Computed values

crystal, symmetry, theory, mean atomic volume [Å³ per atom]
SnZn2O4, Cmmm, r²SCAN, 11.8
GaAl3AsP2Bi, Cm, HISS, 23.3
Hf3Se2, I4/mmm, optB88-vdW, 21.9
Pt3Ti3Ge2Si, Imm2, MACE-MPA-0 (machine-learned potential), 17.7
AgAu2SrGe, Imm2, PET-OMAD-S (machine-learned potential), 21.5
CrWMn2Rh12, I4/mmm, GGA-PBEsol, 13.4
AlFeCrHf, F-43m, GGA-PBEsol, 14.1
SnAl4GeTe2, I-4, GGA-PBEsol, 28.3